First-principles data

crystal; space group; case; method; result
B-Nb2O5; C2/c; interstitial Ga; r2SCAN, against HSE06's band edges; deepest defect level measured from the nearest band edge 0.64 eV
Sc3Fe7B2; R-3m; (11-26) surface; DFT (r2SCAN); surface energy per unit area 2.27 J/m^2
TlAsSe2; P2_1/c; -; DFT (r2SCAN); "volumetric mass density 6.25 g/cm3; energy above the lowest-energy combination of other phases 8 meV per atom; energy of cohesion 2.79 eV/atom"
Rb3In2Bi3; Cmcm; -; r2SCAN+rVV10; "G 11 GPa; Young modulus 27 GPa"
MgAl2GeN4; I-42m; -; HSE06 (on a learned potential's structures, which DFT didn't relax again where its forces were small, with any size correction from that potential's own relaxations, and in HSE06's lattice); HSE06 diffusion barrier for interstitial copper along the most favourable path 1.195 eV
Zr6FeAl2; P-62m; -; DFT-PBEsol; "G 51 GPa; Young modulus 132 GPa"
perovskite strontium germanate (211) surface; -; -; DD-RSH-CAM, as a correction to r2SCAN; "DD-RSH-CAM ionization potential 8.33 eV; E_vac − E_CBM (DD-RSH-CAM) 5.10 eV"
Cr3IrN (111) surface; Pm-3m; -; DFT (r2SCAN); surface energy per unit area 2.42 J/m^2
aluminum vanadate; P-1; -; hybrid DFT (HSE06); "calculated E_g^dir 4.88 eV; volumetric mass density 3.34 g/cm3; energy above the lowest-energy combination of other phases -35 meV per atom"
Li10Zn4O9; P4_2/nmc; -; DFT (r2SCAN); V/N 9.4 A^3/atom
LuInO3; Ibca; -; DD-RSH-CAM with spin-orbit coupling; calculated excess of the smallest direct bandgap over the fundamental bandgap at the DD-RSH-CAM level 0.00 eV
tungsten tetraboride; P6_3/mmc; -; r2SCAN+rVV10; V/N 8.2 A^3/atom
FeB-type TiSi; Pnma; element: H; DFT (r2SCAN); "mean hydrogen binding energy at interstitial sites -0.35 eV; volume expansion upon H insertion 0.9 %; inserted H per f.u. 0.25"
Gd2Te5; Cmcm; -; vdW-DF-cx; calculated E_g 0.00 eV
In17RuSe27; P1; -; r2SCAN+rVV10; V/N 26.1 A^3/atom
Y2O2(O2); C2/m; (11-1) surface plane; the study of adsorption in HSE06+D4 (starting from r2SCAN's structures); adsorption energy E_ads of OH calculated using HSE06 with the D4 dispersion correction 1.40 eV